Ba1 Mg1 Se2 (space group R-3m) by LAK => theoretical energy band gap 2.36 eV
HfSiO4 (space group I41/amd), +3% shear strain between [110] and [001] by HSE06@PBE => theoretical energy band gap 7.43 eV [measured: unstrained HfSiO4 (amorphous): band gap 6.0 eV]
SnBiInTe4, sheet by PBE => theoretical energy band gap 0.32 eV
Mg1 Te3 Zn2 (space group Imm2) by HSE06@PBE => theoretical energy band gap 2.61 eV
I2 Te2 Th1, 2D form by r²SCAN+D3(BJ) => theoretical energy band gap 1.77 eV
Li2 O3 S1 (space group Cc) by WC => theoretical energy band gap 4.73 eV
Pb3SnS2Se2 (space group Pmmm) by revPBE (remark: doubtful: the gap is so narrow that the bands may be crossed or inverted) => theoretical energy band gap 0.12 eV
Ge1 Se1, 2D form, +0.75% equibiaxial in-plane strain by HSE06 => theoretical energy band gap 1.60 eV